First-principles data

formula; system; functional; remark; result
bare monoclinic HfO2(-111); one impact of a neutral 25 eV Kr atom, incident along the normal, on a line that passes 0.80 Å from O 1.2 Å below the top and 1.59 Å from Hf 1.2 Å below the top, slab at 0 K, depths below the host's highest atom, negative above it; r2SCAN molecular dynamics; one trajectory, not a mean; rise in potential energy 322.3 fs into the simulation 8.48 eV
α-cristobalite SiO2(101) with 4.9 Si-CH3 per nm²; recoil ejection of Si(CH3) from the surface, single 27.35 eV recoil event, entire Si(CH3) fragment knocked perpendicularly away from the surface, initially held by 3 Si–O bonds with its Si atom 2.42 Å lower than the highest atom, lateral cell area 1.63 nm², 0 K; r2SCAN molecular dynamics; -; "rise in potential energy 4.89 fs into the simulation 2.94 eV; rise in potential energy 9.84 fs into the simulation 7.69 eV; rise in potential energy 15.82 fs into the simulation 12.05 eV; rise in potential energy 23.05 fs into the simulation 14.56 eV; rise in potential energy 31.38 fs into the simulation 15.90 eV; rise in potential energy 220.41 fs into the simulation 16.02 eV"
SH/H co-terminated Ge(100)-(2×1), one of each per dimer, SH aligned on one side of the row; recoil ejection of GeH from the surface, single trajectory, recoil energy 7.901 eV, whole GeH group kicked along the outward surface normal, 3 Ge–Ge bonds to the surface, group's Ge atom 2.34 Å below the topmost atom, 1.28 nm² cell, 0 K; r2SCAN molecular dynamics; -; "rise in potential energy 126.38 fs into the simulation 5.56 eV; rise in potential energy 156.99 fs into the simulation 5.85 eV; rise in potential energy 190.96 fs into the simulation 6.04 eV; rise in potential energy 228.43 fs into the simulation 5.96 eV"